Computed values

We ran RPBE on a near-interfacial O vacancy in the am-Al2O3/SnO(001) heterostructure (2.7 Å into the amorphous Al2O3 from interface 1, total charge 0, reaction: the O vacancy + H2 → 2 H on its cations) (remark: one path at one site in one model; the products have a lower arrangement; not checked against measurements) and found that its barrier height for the reverse reaction is 1.31 eV and its reaction energy, ΔE is -0.75 eV.
We ran RPBE on an In dangling bond (backed by two P and one O) near the interface of Al2O3 on In-terminated InP(001) (0.4 Å into the InP from interface 2, the lower cation-terminated (001) face of InP against Al2O3, total charge 0, reaction: In-H → H in one of that atom's back bonds) (remark: one path at one site in one model; the bonds that change differ from those named; the products have a lower arrangement; not checked against measurements) and found that its barrier height for the reverse reaction is 0.95 eV and its reaction energy, ΔE is 0.21 eV.
We ran rev-vdW-DF2//r²SCAN+rVV10 on the etch step *Al + *NH2 + HCl(g) + H2O(g) → *Al-Cl + H2O(g) + NH3(g) (HCl turning NH2 into NH3, with H2O as the proton's relay) on AlN(10-10), with one NH2 on each top Al and one H on each top N (0.93 nm² cell) (remark: not checked against measurements; a higher saddle may lie on the way; the saddle covers only a later part of the step; the saddle covers only part of the step) and found that its reverse barrier from the adsorbed products is 0.79 eV.
We ran RPBE//r²SCAN+rVV10 on the etch step (*O)SiF3 + HF(g) + H2O(g) → *OH + H2O(g) + SiF4(g) (HF breaking the last Si-O back bond, with H2O as the proton's relay; once the site has reacted with 2 HF) on α-cristobalite SiO2 (101) slab, NH2 coverage 4.9 nm⁻² (supercell cross-section 1.63 nm²) (remark: r2SCAN+rVV10 missed its lab check on barriers; a higher saddle may lie on the way; a lower path may exist; the saddle covers only a later part of the step; the saddle covers only part of the step; the surface is metastable, as it has a lower form) and found that its reverse barrier from the adsorbed products is 0.93 eV.
We ran HISS on a Si dangling bond (backed by three Si, a centre of the Pb family) near the interface of SiO2 on Si0.75Ge0.25(110) strained to Si (0.9 Å into the Si0.75Ge0.25 from interface 1, total charge 0, reaction: Si• + H2S → Si-SH + H) (remark: one path at one site in one model; the bonds that change differ from those named; the released atom ends up bonded, not free; the products have a lower arrangement; not checked against measurements) and found that its barrier height for the reverse reaction is 0.66 eV.
When an ordinary Hf–O bond near the interface between the HfO2 film and the GaAs(110) surface (1.8 Å into the amorphous HfO2 from interface 1, the upper (110) face of GaAs against HfO2, total charge 0, reaction: Hf-O + H2 → Hf-H + H-O) is calculated with HSE06 (remark: one path at one site in one model; the products have a lower arrangement; not checked against measurements), the barrier height for the reverse reaction is 0.34 eV.
We ran HSE06-D3(BJ)//r²SCAN+rVV10 with a CCSD(T) cluster correction on the etch step (*N)SiF3 + H(g) → *N• + SiHF3(g) (H• breaking the last Si-N back bond, from the Si side; once the site has reacted with 2 HF) on β-Si3N4(0001) with surface group densities of 6.0 nm⁻² for NH2 and 6.0 nm⁻² for NH (supercell cross-section 1.50 nm²) (remark: this method missed its lab check on barriers; a lower path may exist; any barrier to the etchant's arrival is left out; semilocal DFT tends to lower or remove radicals' barriers; the saddle covers only a later part of the step; the saddle covers only part of the step) and found that its reverse barrier from the adsorbed products is 0.43 eV.
We ran r2SCAN on oxygen vacancy near the a-ZrO2/a-Al2O3 interface (0.6 Å into the amorphous ZrO2 from interface 1, total charge +2, reaction: H in the O vacancy + H on a nearby anion → the vacancy + H2) (remark: one path at one site in one model; the products have a lower arrangement; not checked against measurements) and found that its barrier height for the reverse reaction is 1.19 eV.
When an N vacancy in the near-interface region of SiO2 on polar-face Al0.25Ga0.75N (5.9 Å into the Al0.25Ga0.75N from interface 2, the N face, (000-1), of Al0.25Ga0.75N against SiO2, total charge +2, reaction: H in the N vacancy → the vacancy + H on a nearby anion) is calculated with HSE06 (remark: one path at one site in one model; the products have a lower arrangement; not checked against measurements), the barrier height for the reverse reaction is 0.82 eV and the reaction energy, ΔE is 1.57 eV.
We ran RPBE on a Ge dangling bond (backed by two Si and one Ge) near the interface of SiO2 on relaxed Si0.5Ge0.5(001) (0.5 Å into the Si0.5Ge0.5 from interface 2, total charge 0, reaction: Ge-H + NH3 → Ge-NH2 + H2) (remark: one path at one site in one model; an end point may not be fully relaxed; not checked against measurements) and found that its barrier height for the reverse reaction is 0.22 eV.
We ran LC-ωPBE on a Ge dangling bond (backed by two Ge and one O) near the interface of HfO2 on Ge(001) (0.4 Å into the Ge from interface 2, the lower (001) face of Ge against HfO2, total charge 0, reaction: Ge• + H2O → Ge-OH + H) (remark: one path at one site in one model; the released atom ends up bonded, not free; may include a change elsewhere in the stack; the climb out of an intermediate well exceeds this barrier; more than one step, with one saddle converged; not checked against measurements) and found that its barrier height for the reverse reaction is 0.47 eV.
We ran RPBE on oxygen vacancy near the a-Al2O3/a-SiO2 interface (0.9 Å into the amorphous SiO2 from interface 1, total charge 0, reaction: Si-Si + a free H atom → Si• + H-Si, or a bridge of H) (remark: one path at one site in one model; not checked against measurements) and found that its barrier height for the reverse reaction is 0.43 eV.
When the reaction NH3(g) + CH3* → NH2* + CH4(g) (exchange with a surface group; the molecule's H atom bonds to the surface group's C atom, and the rest of the molecule stays on the surface) at a surface Ga atom on otherwise clean (10-10)-oriented Al0.5Ga0.5N surface (neighbouring N site occupied by H, cell area 1.27 nm²) is calculated with RPBE//r²SCAN+rVV10 (remark: not checked against measurements; a higher saddle may lie on the way; one random arrangement of the alloy; the barrier may be largely the molecule's release from another site; the saddle covers only a later part of the step; the saddle covers only part of the step), the reverse barrier from the adsorbed products is 0.76 eV.
We ran r2SCAN on a Si DB backed by three Si atoms near the Si(001)/HfSiO4 interface (0.6 Å into the Si from interface 1, the upper (001) face of Si against HfSiO4, total charge +1, reaction: Si-H + H on an anion → bare Si + H2) (remark: one path at one site in one model; the H2 is bound to the site; the same calculation in HSE06 missed its lab check) and found that its barrier height for the reverse reaction is 0.08 eV.
We ran r²SCAN+rVV10 on the reaction O-H* + O-Ge(OH)3* → (O)2Ge(OH)2* + H2O (condensation; following O-H* + GeCl4 → O-GeCl3* + HCl and then O-GeCl3* + H2O → O-GeCl2(OH)* + HCl and then O-GeCl2(OH)* + H2O → O-GeCl(OH)2* + HCl and then O-GeCl(OH)2* + H2O → O-Ge(OH)3* + HCl; the grafted Ge is bonded to one O and two OH of the surface) on hydroxylated α-Al2O3(0001), with 15.3 bridging OH per nm² (slab area 1.37 nm² per cell) (remark: not checked against measurements) and found that its reverse barrier from the adsorbed products is 0.49 eV.
We ran HISS on a Si dangling bond (backed by three Si, a model of the Pb1 centre) near the interface of structural model 3 of the Si(001)/SiO2 interface (1.0 Å into the Si from interface 1, total charge -1, reaction: Si-H → bare Si + H in a nearby bond) (remark: one path at one site in one model; the bonds that change differ from those named; the same calculation in HSE06 missed its lab check) and found that its barrier height for the reverse reaction is 0.27 eV.
We ran HSE06-D3(BJ)//r²SCAN+rVV10 on the ligand transfer F* + BFCl2 → Cl* + BF2Cl, which hands Cl to a top Li atom (originally bonded to 5 F) on LiF(100) slab (1.18 nm^2 surface supercell) (remark: r2SCAN+rVV10 missed its lab check on barriers; a higher saddle may lie on the way; a lower path may exist; the saddle covers only a later part of the step; the saddle covers only part of the step) and found that its reverse barrier from the adsorbed products is 0.32 eV.
When a •O=Al2 center near the interface of a-Al2O3 with single-layer MoS2 (1.7 Å into the amorphous Al2O3 from interface 1, total charge 0, reaction: O-H + H′2 → O-H′ + HH′) is calculated with HISS (remark: one path at one site in one model; an end point may not be fully relaxed; not checked against measurements), the barrier height for the reverse reaction is 1.27 eV.
We ran r2SCAN on an As dangling bond (backed by one Al, one Ga and one In) near the interface of Al$_2$O$_3$ on As-terminated In$_{0.5}$Ga$_{0.5}$As(001) (1.0 Å into the In0.5Ga0.5As from interface 2, the lower As-terminated (001) face of In0.5Ga0.5As against Al2O3, total charge 0, reaction: As• + H2S → As-SH + H) (remark: one path at one site in one model; the released atom ends up bonded, not free; an end point may not be fully relaxed; more than one step, with one saddle converged; the path dips below its end; HSE06 and r2SCAN have different tops; not checked against measurements) and found that its barrier height for the reverse reaction is 0.48 eV.
We ran r2SCAN on near-interfacial oxygen vacancy in the HfO2/GaN(0001) system (0.8 Å into the amorphous HfO2 from interface 1, the Ga face, (0001), of GaN against HfO2, total charge +1, reaction: H in the O vacancy → the vacancy + H on a nearby anion) (remark: one path at one site in one model; the products have a lower arrangement; not checked against measurements) and found that its barrier height for the reverse reaction is 0.59 eV and its reaction energy, ΔE is 1.38 eV.
We ran HSE06 on a threefold-coordinated Si atom (O_3≡Si•) near the interface of SiO2 on polar 4H-SiC faces (4.6 Å into the amorphous SiO2 from interface 1, the Si face, (0001), of 4H-SiC against SiO2, total charge 0, reaction: Si-H + H2S → Si-SH + H2) (remark: one path at one site in one model; an end point may not be fully relaxed; the path dips below its end; the products have a lower arrangement; not checked against measurements) and found that its barrier height for the reverse reaction is 2.23 eV and its reaction energy, ΔE is -0.22 eV.
When the etch step (*Ge)2(*GeH)Ge(OH) + HCl(g) → (*Ge)(*GeH)GeCl(OH) + *GeH (HCl breaking the Ge-Ge back bond) on (2×1)-reconstructed Ge(100) surface with one OH/H pair on every dimer and all OH on the same side of the row (Ge site (starting bonds O 1.80, Ge 2.44, Ge 2.45, Ge 2.52 Å) whose 2.45 Å bond is broken, cell area 1.28 nm²) is calculated with rev-vdW-DF2//r²SCAN+rVV10 (remark: r2SCAN+rVV10 missed its lab check on barriers; a higher saddle may lie on the way; a lower path may exist; the saddle covers only a later part of the step; the saddle covers only part of the step), the energy barrier for the reverse reaction is 1.45 eV.
We ran HISS on an O vacancy near the interface of HfO2/SiO2 on Si0.5Ge0.5(001) strained to Si (0.3 Å into the Si0.5Ge0.5 from interface 1, the upper (001) face of Si0.5Ge0.5 against SiO2, total charge 0, reaction: Si-Si + H2O → Si-OH + H-Si) (remark: one path at one site in one model; not checked against measurements) and found that its barrier height for the reverse reaction is 1.84 eV.
We ran rev-vdW-DF2//r²SCAN+rVV10 on the etch step (*Si)3Si(OH) + H2O(g) + H2O(g) → (*Si)2Si(OH)2 + *SiH + H2O(g) (H2O breaking the Si-Si back bond, with a second H2O as the proton's relay) on Si(111), with one OH on each top Si atom (1.15 nm² cell) (remark: r2SCAN+rVV10 missed its lab check on barriers; a barrierless path may exist; a higher saddle may lie on the way; the saddle covers only a later part of the step; the saddle covers only part of the step) and found that its reverse barrier from the adsorbed products is 1.73 eV.